Relaxed structures from a DFT study of these cases:
- an O vacancy with added F near the interface of amorphous ZrO2 on amorphous Al2O3
- an O vacancy near the interface of amorphous ZrO2 on amorphous Al2O3

They can include metastable forms and reference structures, such as a clean host or a free molecule. Learned potentials proposed many of the starting structures, and made any amorphous part.

A periodic cell (Al52FO157Zr40, charge +1), relaxed in HSE06:
250
Lattice="11 0 0 0 11 0 0 0 23.5601" pbc="T T T"
Al 3.27 7.127 0.111
O 0.689 4.497 0.156
Zr 0.008 6.543 0.177
Zr 4.609 2.206 0.419
Zr 1.092 9.452 0.381
O 9.592 3.071 0.527
O 7.082 7.25 0.493
O 2.286 0.13 0.599
O 3.726 5.402 0.574
Zr 8.111 1.772 0.811
O 10.065 8.266 1.054
Zr 8.017 8.899 1.052
Zr 4.457 9.966 1.083
O 1.629 7.559 1.294
O 8.559 10.924 1.43
O 4.348 7.751 1.465
O 7.409 4.987 1.584
O 0.841 1.931 1.681
O 6.292 9.791 1.759
Zr 5.336 5.747 1.892
O 4.335 1.024 1.995
O 4.984 3.624 2.009
O 10.2 5.833 2.11
Zr 10.996 3.795 2.155
O 0.714 9.832 2.37
O 6.956 1.589 2.598
Zr 2.055 0.568 2.765
O 3.298 9.828 2.766
Zr 10.637 8.089 3.047
O 1.604 4.314 3.077
O 8.483 8.932 3.11
Zr 2.987 7.891 3.303
Zr 8.304 5.346 3.362
O 3.936 6.102 3.39
O 6.659 6.686 3.378
Zr 7.441 10.761 3.429
Zr 5.179 2.33 3.578
O 9.492 3.597 3.562
O 1.237 7.134 3.911
O 3.284 1.561 4.109
O 9.061 0.728 4.21
O 6.977 3.93 4.201
O 9.395 6.963 4.379
O 0.98 0.715 4.478
O 6.054 9.57 4.458
Zr 2.709 4.896 4.587
O 4.446 3.846 4.7
Zr 7.468 7.938 4.868
Zr 8.363 2.506 5.006
O 10.879 8.977 4.961
O 6.482 1.477 5.175
O 3.466 8.265 5.289
Zr 10.4 10.835 5.528
O 1.813 3.356 5.646
O 8.469 9.671 5.649
O 7.533 5.998 5.714
Zr 2.342 1.379 5.965
Zr 5.899 4.697 5.958
Zr 10.918 7.15 6.028
O 1.616 5.895 6.07
Zr 4.82 9.474 6.146
O 4.161 0.422 6.297
O 10.034 1.962 6.28
O 10.214 5.178 6.277
O 4.199 5.832 6.396
O 7.735 3.494 6.681
O 6.523 8.338 6.656
O 1.3 10.862 6.788
O 4.909 3.269 7.197
Zr 0.733 4.121 7.166
Zr 5.782 1.442 7.434
Zr 2.956 6.965 7.426
O 1.136 8.101 7.387
Zr 8.522 5.279 7.525
O 9.433 7.31 7.643
Zr 7.834 9.725 7.571
O 9.937 10.465 7.581
O 7.808 0.83 7.675
O 1.561 2.333 7.92
O 5.841 10.379 7.902
O 6.459 5.306 7.959
O 3.797 8.743 7.973
Zr 9.595 1.623 8.259
O 10.035 3.753 8.417
Zr 0.753 9.863 8.449
O 1.557 5.537 8.451
O 4.021 1.035 8.893
Zr 5.135 4.259 9.01
O 6.196 2.462 9.225
O 4.092 6.104 9.431
O 0.022 0.723 9.527
O 8.411 9.274 9.482
Zr 4.337 10.092 9.516
O 8.632 5.612 9.552
O 3.24 3.659 9.705
Zr 2.268 1.781 9.765
O 2.218 10.434 9.786
Zr 9.499 7.456 9.915
O 0.152 8.662 10.044
O 8.996 2.19 10.126
O 5.793 8.51 10.137
Zr 2.137 5.332 10.289
O 0.869 3.756 10.627
Zr 9.616 4.085 10.619
O 2.358 7.32 10.637
O 5.871 10.976 10.666
Zr 5.622 1.917 11.093
O 5.561 4.081 11.071
O 10.647 6.076 11.107
Zr 4.539 7.354 11.054
Zr 7.335 9.657 11.189
O 3.713 1.632 11.443
O 3.723 9.196 11.412
Zr 10.223 0.898 11.473
O 8.458 7.864 11.581
Zr 1.608 8.991 11.619
O 1.313 1.472 11.738
O 8.255 0.352 11.918
O 8.237 4.474 12.106
O 10.218 2.788 12.249
O 6.153 6.586 12.194
Al 6.527 4.847 12.265
O 10.972 10.126 12.291
Al 0.924 3.223 12.36
F 3.275 5.808 12.37
Al 2.752 1.247 12.912
O 6.471 2.116 12.913
Al 10.81 6.287 12.88
Al 7.569 7.362 13.109
O 1.169 7.463 13.1
O 6.988 9.118 13.142
O 0.742 4.813 13.235
O 2.127 10.482 13.39
Al 8.116 1.361 13.501
O 2.229 2.904 13.556
O 9.123 6.314 13.668
O 4.244 0.671 13.832
O 9.84 0.786 13.82
Al 2.701 6.64 13.926
O 6.62 4.666 14.026
Al 8.406 4.581 14.134
O 3.573 8.205 14.102
Al 0.32 10.693 14.068
Al 5.629 1.553 14.404
O 8.648 2.847 14.427
Al 3.597 10.04 14.431
O 7.038 0.479 14.689
O 4.369 5.905 14.665
Al 6.866 9.709 14.818
Al 1.521 4.065 14.869
O 6.793 7.338 14.885
O 0.845 1.198 15.094
Al 10.213 2.134 15.088
Al 4.932 7.57 15.182
Al 5.405 4.657 15.298
O 1.936 5.812 15.316
O 5.192 9.509 15.396
O 10.803 9.649 15.394
O 5.222 2.866 15.525
O 10.819 3.837 15.495
O 8.218 9.188 15.826
O 8.411 5.218 15.963
O 3.034 10.762 15.956
Al 8.196 7.32 16.091
Al 2.176 1.313 16.243
O 2.375 3.17 16.193
O 9.969 7.087 16.382
O 9.586 1.224 16.477
Al 9.305 10.425 16.548
Al 10.207 5.181 16.623
Al 0.042 8.464 16.687
O 4.36 7.408 16.844
O 5.83 4.895 17.059
Al 2.183 6.222 17.052
Al 4.334 10.309 17.179
O 5.241 0.775 17.336
Al 5.469 2.444 17.299
O 1.606 7.91 17.355
O 7.214 2.851 17.521
Al 7.62 4.655 17.506
O 0.654 5.495 17.584
Al 8.47 1.656 17.743
O 7.356 7.156 17.679
O 10.342 9.709 17.813
O 8.007 10.97 17.821
O 2.437 1.52 17.952
Al 2.506 3.36 17.989
Al 5.622 7.647 18.011
O 9.523 4.349 18.102
O 3.156 5.177 18.095
O 5.553 9.38 18.197
O 2.972 10.058 18.407
O 4.372 3.166 18.578
Al 4.872 4.987 18.634
Al 2.117 8.65 18.893
Al 6.917 10.205 18.928
O 1.124 3.534 19.154
O 9.076 2.042 19.321
Al 0.095 5.037 19.258
O 7.569 5.099 19.253
O 5.295 6.591 19.362
Al 10.666 10.368 19.429
Al 2.649 0.488 19.462
Al 7.991 6.92 19.467
O 9.723 6.797 19.681
O 7.66 8.804 19.716
O 0.827 0.616 19.771
Al 8.76 3.814 19.774
O 0.644 8.964 19.838
O 1.099 6.21 20.206
O 3.008 7.906 20.192
O 6.663 0.4 20.285
Al 0.964 2.296 20.405
O 2.718 1.992 20.471
O 5.295 4.428 20.452
Al 3.937 3.21 20.596
Al 10.988 7.529 20.615
O 9.413 10.775 20.572
Al 8.219 1.265 20.719
O 10.201 4.202 20.748
O 3.703 10.614 20.78
Al 2.664 6.296 21.039
O 7.78 3.02 21.055
Al 5.68 6.068 21.181
O 7.242 6.926 21.192
O 2.949 4.514 21.378
Al 7.217 8.662 21.42
Al 3.929 8.859 21.406
Al 5.234 0.252 21.452
O 5.018 2.212 21.62
O 5.633 9.342 21.686
Al 6.335 3.445 21.858
O 4.29 6.94 21.954
O 0.42 2.4 22.115
O 0.043 8.044 22.32
Al 9.493 10.617 22.321
O 8.433 1.001 22.495
Al 10.306 3.836 22.562
O 6.337 5.051 22.602
O 8.365 9.287 22.603
O 1.926 6.338 22.699
O 9.386 5.487 22.957
Al 2.463 4.534 23.142
O 3.094 8.914 23.078
O 0.028 10.936 23.078
O 5.049 0.311 23.234
Al 1.236 1.522 23.508
O 6.546 2.671 23.517
O 2.737 2.761 23.465
Al 7.709 5.703 23.503

A periodic cell (Al52FO157Zr40, net moment 1 μB), relaxed in HSE06:
250
Lattice="11 0 0 0 11 0 0 0 23.5601" pbc="T T T"
Al 3.272 7.131 0.108
O 0.7 4.503 0.158
Zr 0.015 6.551 0.182
Zr 4.62 2.214 0.417
Zr 1.1 9.461 0.387
O 9.602 3.077 0.531
O 7.099 7.263 0.479
O 2.292 0.14 0.585
O 3.731 5.405 0.564
Zr 8.123 1.771 0.805
O 10.079 8.271 1.06
Zr 8.028 8.914 1.066
Zr 4.475 9.966 1.072
O 1.644 7.563 1.279
O 4.368 7.752 1.448
O 8.586 10.925 1.395
O 7.418 4.997 1.587
O 0.858 1.942 1.678
O 6.304 9.804 1.765
Zr 5.345 5.749 1.886
O 4.334 1.03 1.984
O 4.994 3.624 1.995
O 10.218 5.84 2.108
Zr 0.015 3.807 2.167
O 0.723 9.842 2.369
O 6.954 1.583 2.55
O 3.3 9.83 2.726
Zr 2.071 0.573 2.761
O 1.611 4.315 3.102
Zr 10.648 8.09 3.057
O 8.492 8.947 3.115
Zr 3.006 7.894 3.292
Zr 8.308 5.35 3.38
O 3.946 6.094 3.372
O 6.663 6.698 3.365
Zr 7.439 10.782 3.462
Zr 5.2 2.32 3.567
O 9.506 3.608 3.567
O 1.252 7.142 3.904
O 3.315 1.53 4.117
O 9.1 0.735 4.165
O 6.979 3.911 4.18
O 9.411 6.968 4.371
O 0.992 0.726 4.468
O 6.063 9.563 4.458
Zr 2.741 4.904 4.613
O 4.463 3.828 4.688
Zr 7.48 7.948 4.856
Zr 8.383 2.495 4.993
O 10.887 8.973 4.97
O 6.538 1.409 5.083
O 3.496 8.32 5.217
Zr 10.409 10.839 5.522
O 8.464 9.707 5.631
O 1.859 3.355 5.67
O 7.568 5.978 5.656
Zr 5.914 4.705 5.931
Zr 2.353 1.371 5.965
Zr 10.95 7.151 6.043
O 1.642 5.899 6.078
Zr 4.827 9.469 6.158
O 4.171 0.43 6.34
O 10.03 1.932 6.272
O 10.249 5.176 6.278
O 4.21 5.839 6.325
O 6.545 8.325 6.646
O 7.762 3.491 6.656
O 1.296 10.853 6.772
O 4.956 3.272 7.182
Zr 0.766 4.122 7.198
O 1.156 8.088 7.409
Zr 5.777 1.429 7.511
Zr 8.552 5.273 7.502
Zr 2.977 6.908 7.494
O 9.437 7.311 7.624
Zr 7.848 9.715 7.57
O 9.941 10.453 7.576
O 7.805 0.825 7.688
O 1.579 2.303 7.929
O 6.489 5.335 7.904
O 3.797 8.742 7.95
O 5.861 10.355 7.916
Zr 9.599 1.613 8.262
O 10.048 3.74 8.41
Zr 0.766 9.856 8.448
O 1.562 5.505 8.455
O 4.11 1.052 8.967
Zr 5.172 4.301 8.977
O 6.245 2.505 9.223
O 4.081 6.139 9.238
O 0.011 0.703 9.529
O 8.64 5.599 9.53
O 8.405 9.261 9.483
Zr 4.356 10.046 9.537
O 3.317 3.618 9.659
O 2.237 10.468 9.744
Zr 2.274 1.777 9.786
Zr 9.496 7.447 9.93
O 0.151 8.66 10.045
O 8.998 2.189 10.115
O 5.769 8.524 10.165
Zr 2.269 5.308 10.312
O 0.913 3.736 10.635
Zr 9.636 4.084 10.612
O 2.337 7.304 10.643
O 5.869 10.998 10.689
Zr 5.567 1.934 11.046
O 5.55 4.13 11.047
O 10.585 6.073 11.142
Zr 4.469 7.28 11.094
Zr 7.292 9.624 11.178
O 3.688 9.197 11.406
Zr 10.211 0.875 11.467
O 3.675 1.667 11.478
O 8.436 7.851 11.586
Zr 1.605 8.957 11.638
O 1.292 1.449 11.754
O 8.255 0.332 11.916
O 8.238 4.472 12.109
O 10.205 2.773 12.234
O 6.138 6.574 12.221
Al 6.529 4.843 12.261
O 10.965 10.111 12.302
Al 0.908 3.223 12.36
F 3.166 5.766 12.479
Al 2.72 1.244 12.933
O 6.445 2.119 12.872
Al 10.776 6.278 12.899
Al 7.544 7.358 13.117
O 1.132 7.458 13.131
O 6.972 9.112 13.153
O 0.662 4.787 13.277
O 2.11 10.481 13.417
Al 8.102 1.357 13.47
O 2.199 2.905 13.57
O 9.089 6.321 13.693
O 4.222 0.676 13.845
O 9.825 0.78 13.827
O 6.604 4.651 14.027
Al 2.666 6.658 13.963
Al 8.392 4.576 14.127
Al 0.304 10.686 14.066
O 3.538 8.217 14.157
Al 5.616 1.57 14.371
O 8.633 2.842 14.414
Al 3.58 10.049 14.451
O 7.018 0.492 14.672
O 4.354 5.914 14.704
Al 6.852 9.723 14.816
Al 1.486 4.062 14.875
O 6.77 7.333 14.904
O 0.829 1.193 15.105
Al 10.193 2.126 15.086
Al 4.917 7.575 15.205
Al 5.395 4.659 15.302
O 1.906 5.806 15.335
O 5.184 9.521 15.416
O 10.788 9.647 15.402
O 5.215 2.862 15.527
O 10.798 3.817 15.532
O 8.203 9.192 15.826
O 8.397 5.21 15.971
O 3.03 10.775 15.975
Al 8.182 7.318 16.088
Al 2.161 1.319 16.249
O 2.36 3.174 16.2
O 9.954 7.084 16.39
O 9.571 1.22 16.479
Al 9.297 10.422 16.547
Al 10.191 5.174 16.632
Al 0.028 8.461 16.692
O 4.349 7.423 16.869
O 5.82 4.891 17.066
Al 2.162 6.217 17.063
Al 4.335 10.31 17.187
Al 5.46 2.443 17.3
O 5.234 0.775 17.381
O 1.593 7.909 17.359
O 7.205 2.849 17.531
Al 7.609 4.653 17.511
O 0.634 5.497 17.597
Al 8.461 1.653 17.746
O 7.351 7.16 17.685
O 10.331 9.708 17.818
O 7.999 10.968 17.823
O 2.425 1.524 17.959
Al 2.495 3.362 17.995
Al 5.621 7.651 18.024
O 9.511 4.345 18.111
O 3.143 5.181 18.104
O 5.549 9.381 18.214
O 2.966 10.058 18.411
O 4.361 3.171 18.58
Al 4.862 4.99 18.637
Al 2.114 8.649 18.892
Al 6.914 10.206 18.935
O 1.115 3.537 19.162
O 9.082 2.038 19.319
Al 0.084 5.04 19.271
O 7.565 5.103 19.256
O 5.29 6.59 19.368
Al 10.664 10.368 19.432
Al 2.649 0.489 19.464
Al 7.992 6.923 19.468
O 9.725 6.794 19.682
O 7.664 8.806 19.721
O 0.827 0.614 19.776
Al 8.756 3.813 19.773
O 0.641 8.963 19.837
O 1.098 6.212 20.208
O 3.008 7.909 20.19
O 6.666 0.401 20.288
Al 0.963 2.294 20.408
O 2.717 1.992 20.473
O 5.294 4.429 20.453
Al 3.936 3.211 20.594
Al 10.987 7.53 20.62
O 9.413 10.772 20.575
Al 8.223 1.264 20.715
O 10.193 4.204 20.754
O 3.707 10.617 20.777
O 7.77 3.016 21.038
Al 2.667 6.299 21.036
Al 5.684 6.069 21.181
O 7.244 6.928 21.188
O 2.949 4.516 21.37
Al 7.223 8.662 21.427
Al 3.933 8.86 21.403
Al 5.238 0.256 21.45
O 5.019 2.213 21.613
O 5.636 9.342 21.683
Al 6.336 3.447 21.854
O 4.293 6.941 21.948
O 0.425 2.407 22.116
O 0.04 8.046 22.319
Al 9.495 10.621 22.328
O 8.444 1.013 22.484
Al 10.312 3.842 22.571
O 6.347 5.055 22.599
O 8.369 9.291 22.604
O 1.929 6.342 22.692
O 9.393 5.492 22.958
Al 2.469 4.538 23.137
O 3.101 8.918 23.07
O 0.037 10.939 23.07
O 5.065 0.317 23.228
Al 1.246 1.53 23.507
O 6.555 2.674 23.503
O 2.747 2.767 23.456
Al 7.718 5.709 23.508

A periodic cell (Al52FO157Zr40, net moment 1 μB), relaxed in HSE06:
250
Lattice="11 0 0 0 11 0 0 0 23.5601" pbc="T T T"
Al 3.294 7.09 0.124
O 0.722 4.472 0.18
Zr 0.04 6.519 0.192
Zr 4.627 2.155 0.387
O 7.179 7.292 0.415
Zr 1.114 9.414 0.383
O 9.61 3.062 0.531
O 2.297 0.104 0.574
O 3.738 5.356 0.573
Zr 8.139 1.756 0.809
O 10.131 8.241 1.075
Zr 8.091 8.908 1.056
Zr 4.524 9.918 1.087
O 1.681 7.52 1.304
O 8.636 10.92 1.403
O 4.398 7.677 1.477
O 7.413 5.006 1.575
O 0.868 1.915 1.665
O 6.353 9.778 1.753
Zr 5.318 5.678 1.931
O 4.38 0.963 1.961
O 4.995 3.563 1.987
O 10.26 5.824 2.128
Zr 0.035 3.775 2.187
O 0.742 9.8 2.371
O 6.983 1.544 2.561
Zr 2.066 0.505 2.712
O 3.321 9.767 2.724
Zr 10.677 8.021 3.092
O 8.53 8.917 3.111
O 1.549 4.209 3.29
Zr 3.032 7.829 3.321
Zr 8.305 5.335 3.37
O 3.921 6.007 3.419
O 6.658 6.687 3.356
Zr 5.227 2.265 3.534
O 9.495 3.584 3.534
Zr 7.509 10.749 3.481
O 3.312 1.481 4.04
O 1.292 7.089 3.962
O 6.979 3.898 4.139
O 9.149 0.752 4.164
O 1.022 0.663 4.446
O 9.398 6.94 4.377
O 6.072 9.537 4.421
O 4.453 3.738 4.677
Zr 2.732 4.835 4.755
Zr 7.481 7.926 4.851
Zr 8.422 2.497 5.008
O 10.884 8.919 5.009
O 6.585 1.387 5.099
O 3.527 8.295 5.271
Zr 10.44 10.811 5.502
O 8.439 9.749 5.569
O 7.504 5.976 5.659
Zr 2.434 1.304 5.866
O 1.974 3.261 5.938
Zr 5.9 4.648 5.886
Zr 10.911 7.088 6.141
Zr 4.888 9.519 6.138
O 4.27 0.466 6.244
O 10.082 5.112 6.187
O 1.588 5.791 6.241
O 10.056 2.006 6.261
O 4.189 5.787 6.265
O 7.579 3.443 6.627
O 6.559 8.363 6.653
O 1.352 10.896 6.809
O 4.915 3.252 7.157
Zr 0.493 4.047 7.189
Zr 5.912 1.505 7.4
Zr 3.101 7.048 7.367
O 1.187 8.079 7.411
Zr 8.444 5.263 7.532
Zr 7.877 9.762 7.549
O 9.98 10.403 7.505
O 9.38 7.313 7.588
O 7.902 0.855 7.675
O 6.399 5.325 7.901
O 5.892 10.454 7.896
O 3.83 8.868 7.95
O 0.946 2.281 8.239
Zr 9.739 1.579 8.326
O 9.692 3.714 8.364
Zr 0.771 9.835 8.462
O 0.544 5.491 8.593
O 3.922 1.102 8.864
Zr 5.068 4.281 8.944
O 6.194 2.505 9.218
O 3.088 3.772 9.328
O 4.081 6.205 9.278
O 8.379 9.265 9.457
Zr 4.3 10.16 9.517
O 8.555 5.654 9.555
O 10.81 0.398 9.652
Zr 2.232 1.903 9.773
O 2.191 10.457 9.804
Zr 1.959 5.478 9.923
Zr 9.477 7.45 9.916
O 0.144 8.62 10.041
O 5.75 8.567 10.146
O 9.085 2.175 10.167
Zr 9.613 4.134 10.589
O 2.318 7.341 10.603
O 5.816 0.035 10.675
O 0.927 3.816 10.659
O 5.462 4.147 11.024
Zr 4.469 7.35 11
Zr 5.631 1.974 11.094
O 10.538 6.091 11.173
Zr 7.294 9.673 11.163
O 3.705 1.826 11.438
O 3.683 9.2 11.409
Zr 10.19 0.919 11.525
O 8.425 7.907 11.577
Zr 1.567 9.011 11.613
O 1.306 1.505 11.698
O 8.199 0.379 11.934
O 8.177 4.467 12.062
Al 6.474 4.883 12.223
O 6.119 6.618 12.162
O 10.229 2.861 12.267
O 10.949 10.12 12.334
Al 0.93 3.312 12.358
F 3.314 5.957 12.404
Al 2.737 1.301 12.883
O 6.452 2.172 12.921
Al 10.787 6.314 12.911
Al 7.523 7.389 13.088
O 1.138 7.503 13.111
O 6.944 9.145 13.13
O 0.729 4.862 13.297
O 2.113 10.538 13.386
Al 8.086 1.385 13.506
O 2.197 2.924 13.572
O 9.073 6.329 13.668
O 4.236 0.697 13.787
O 9.819 0.812 13.823
Al 2.674 6.683 13.927
O 6.583 4.7 13.996
Al 8.367 4.598 14.094
Al 0.314 10.71 14.075
O 3.532 8.251 14.159
Al 5.605 1.58 14.394
O 8.624 2.873 14.428
Al 3.575 10.08 14.42
O 7.009 0.503 14.685
O 4.352 5.938 14.706
Al 6.851 9.726 14.808
Al 1.501 4.098 14.878
O 6.764 7.371 14.883
O 0.82 1.212 15.113
Al 10.197 2.158 15.083
Al 4.903 7.602 15.202
Al 5.394 4.684 15.293
O 1.925 5.844 15.332
O 5.182 9.547 15.416
O 10.799 9.665 15.404
O 5.209 2.889 15.523
O 10.808 3.843 15.52
O 8.214 9.203 15.809
O 3.04 10.807 15.948
O 8.392 5.235 15.957
Al 8.187 7.323 16.068
Al 2.164 1.341 16.239
O 2.366 3.196 16.199
O 9.964 7.095 16.372
O 9.564 1.232 16.464
Al 9.306 10.431 16.54
Al 10.197 5.191 16.622
Al 0.039 8.47 16.687
O 4.357 7.446 16.873
O 5.825 4.905 17.061
Al 2.173 6.233 17.06
Al 4.354 10.316 17.157
O 5.236 0.793 17.339
Al 5.462 2.46 17.291
O 1.6 7.919 17.364
O 7.207 2.86 17.52
Al 7.616 4.662 17.5
O 0.643 5.507 17.593
Al 8.458 1.658 17.736
O 7.365 7.171 17.676
O 10.336 9.71 17.814
O 8.009 10.97 17.821
O 2.433 1.534 17.95
Al 2.501 3.374 17.991
Al 5.635 7.662 18.023
O 9.516 4.354 18.098
O 3.151 5.193 18.104
O 5.571 9.395 18.207
O 2.986 10.06 18.392
O 4.367 3.178 18.577
Al 4.871 5 18.633
Al 2.135 8.654 18.894
Al 6.944 10.194 18.941
O 1.124 3.541 19.16
O 7.575 5.106 19.247
O 9.082 2.046 19.307
Al 0.091 5.047 19.267
Al 2.664 0.486 19.448
O 5.305 6.595 19.366
Al 10.679 10.367 19.423
Al 8.012 6.922 19.459
O 9.747 6.789 19.682
O 7.692 8.799 19.727
O 0.843 0.612 19.764
Al 8.763 3.815 19.766
O 0.656 8.963 19.839
O 1.113 6.203 20.216
O 3.018 7.899 20.195
O 6.682 0.394 20.284
Al 0.98 2.29 20.398
O 5.307 4.423 20.448
O 2.733 1.982 20.464
Al 3.954 3.2 20.582
Al 0.01 7.527 20.623
O 9.431 10.786 20.562
Al 8.234 1.267 20.708
O 10.199 4.2 20.751
O 3.715 10.596 20.773
O 7.779 3.015 21.035
Al 2.683 6.283 21.041
Al 5.705 6.058 21.174
O 7.269 6.91 21.179
Al 5.253 0.226 21.435
O 2.96 4.495 21.367
Al 7.253 8.642 21.439
Al 3.95 8.838 21.41
O 5.031 2.198 21.61
O 5.657 9.316 21.665
Al 6.347 3.436 21.859
O 4.308 6.914 21.95
O 0.433 2.395 22.106
O 0.084 8.03 22.33
Al 9.522 10.633 22.312
O 8.464 1.015 22.48
Al 10.321 3.825 22.571
O 6.364 5.044 22.594
O 8.415 9.295 22.588
O 1.948 6.311 22.701
O 9.418 5.473 22.968
Al 2.481 4.501 23.131
O 3.133 8.879 23.09
O 0.065 10.919 23.062
O 5.075 0.27 23.211
O 2.755 2.727 23.445
Al 1.245 1.496 23.491
O 6.559 2.651 23.506
Al 7.731 5.709 23.496
